DFT results

YIn3N4 [Cmmm] | PET-OMat-S (machine-learned potential) | mean atomic volume 13.5 Å³/atom
cubic Pt₄AlGa₇ [No. 215], Cd incorporated on the Ga sublattice (site 2 of 3), on 1 of 28 sublattice sites | r²SCAN | a-axis length 5.944 Å | ⟨d⟩ from the doped site to its 4 NNs 2.728 Å | volume change per atom 0.754 %
monoclinic W₂MoS₄Se₂ [No. 8] | MACE-MPA-0+D3(BJ) (machine-learned potential) | mean atomic volume 18.5 Å³/atom
In2GaSe3 [Cm] | PET-OMat-S+D3(BJ) (machine-learned potential) | shear modulus (VRH average) 16.00 GPa | Hill-averaged Young's modulus 40.51 GPa | Voigt-Reuss-Hill Poisson ratio ν_VRH 0.266
cubic MnZn [No. 221] | LDA | density of electronic states g(E) within roughly 0.4 eV on either side of the Fermi level 0.607 states/eV per atom | DOS spin polarization near EF -48.98 % | largest local magnetic moment (spin contribution) 2.772 μB [experimental value: Mn0.50Zn0.50 (alloy, β1, CsCl type, Pm-3m): ordered moment = 3.4 μB (for Mn, canted, total Mn moment, neutron diffraction)]
tetragonal CoSn₂ (101) surface [No. 140], 6.2 Å thick | GGA-PBE | density of electronic states g(E) within roughly 0.2 eV on either side of the Fermi level 0.808 states/eV per atom
InGa2AsSb2 [P3m1], P substituting for As, 1 in 4 | GGA-PBEsol | a-axis length 4.303 Å | c-axis lattice parameter 10.61 Å | ⟨d⟩ from the doped site to its 4 NNs 2.523 Å | volume change per atom -0.878 %
TiIn3O6 [R3] | GGA-PBE | magnetization M 0.05 μ_B/atom
trigonal ZnFeTe₂ (11-20) surface [No. 164], 10.4 Å thick | GGA-PBEsol (remark: doubtful) | ⟨dNN⟩ 2.533 Å | film thickness (nucleus to nucleus) 8.581 Å | minimum nearest-neighbour distance 2.458 Å
orthorhombic Ta₂NbSi₆ (001) surface [No. 21], 19.7 Å thick | GGA-PBE (remark: doubtful: it includes the strain energy of another functional's geometry) | surface energy per unit area 2.44 J/m²
monoclinic In₃Ga₂AlAs₆ [No. 8], neutral Ga monovacancy (site 2 of 2), periodic cell with 36 atoms | GGA-PBE (remark: doubtful) | total spin moment per cell 0.132 μB | largest local magnetic moment (spin contribution) 0.013 μB
3R-NbS₂, isolated sheet, thickness of 5 layers | PBE+D3(BJ) | ⟨dNN⟩ 2.465 Å | height difference Δz between the highest and lowest atoms 26.83 Å | average interlayer spacing 5.922 Å
Zr2NbN3 [P-3m1], C substituting for N (next to 6 Zr), 1 in 12 | GGA-PBE | density of electronic states g(E) within roughly 0.4 eV on either side of the Fermi level 0.361 states/eV per atom
NiAs-type CrTe [No. 194] | GGA-PBE | magnetization M 1.92 μ_B/atom [experimental value: saturation moment per atom = 1.2 μB (extrapolated to 0 K)]
trigonal ScSnGeSbSe₅ [No. 156] | LDA | directionally averaged hole effective mass (harmonic mean) 0.506 m_0
IrCoSi2 [P21], (100) surface, 9.2 Å film | GGA-PBE | ⟨dNN⟩ 2.318 Å | film thickness (nucleus to nucleus) 8.197 Å | minimum nearest-neighbour distance 2.271 Å